Simulation summary

PET-OMAD-S (machine-learned potential) gives tetragonal Y₂LaMg₅ (I4/mmm, No. 139) a bulk modulus B of 37 GPa.

DFT (PBEsol) predicts that hexagonal Ga₂Cu₃Y (P6₃/mmc, No. 194) has a bulk modulus B of 107 GPa.

DFT (PBEsol) predicts that monoclinic CoZr₂Ge₂ (C2/m, No. 12) has a bulk modulus B of 158 GPa.

SevenNet-0 (machine-learned potential) gives tetragonal InFeTi₂ (P4/mmm, No. 123) a bulk modulus B of 127 GPa.

PET-OMat-S (machine-learned potential) gives trigonal W₈TaZr₃ (P3m1, No. 156) a bulk modulus B of 209 GPa.

DFT (PBEsol) predicts that tetragonal Ga₄RhLaSiGe (P4mm, No. 99) has a bulk modulus B of 98 GPa.

PET-OMat-S (machine-learned potential) predicts that monoclinic Mo₂V₅ (C2/m, No. 12) has a bulk modulus B of 194 GPa.

PET-OMAD-S (machine-learned potential) predicts that orthorhombic Ga₂Pd₂Ba₃ (Immm, No. 71) has a bulk modulus B of 38 GPa.

DFT (PBEsol) predicts that monoclinic Sn₂Mn₆CN (C2/m, No. 12) has a bulk modulus B of 160 GPa.

PET-OMat-S+D3(BJ) (machine-learned potential) predicts that monoclinic W₃Mg₄TeO₁₆ (C2, No. 5) has a bulk modulus B of 139 GPa.

Stillinger-Weber (force field) predicts that tetragonal ordered ZnS₀.₄Te₀.₆ (I4̄m2, No. 119) has a bulk modulus B of 77 GPa.

SevenNet-l3i5 (machine-learned potential) predicts that cubic Pt₁₂CrV₃ (Im3̄m, No. 229) has a bulk modulus B of 222 GPa.

PET-OMat-S (machine-learned potential) gives TiNi2 (P63/mmc) a bulk modulus B of 183 GPa.

PET-MAD-S 1.6 (machine-learned potential) gives rhombohedral Bi₂SrLi₄ (R3̄m, No. 166) a bulk modulus B of 28 GPa.

EAM (force field) gives trigonal Ag₇Cu₂ (P3̄1m, No. 162) a bulk modulus B of 115 GPa.

DFT (PBEsol) gives Ca3AuIn3Ge2 (P-62m) a bulk modulus B of 60 GPa.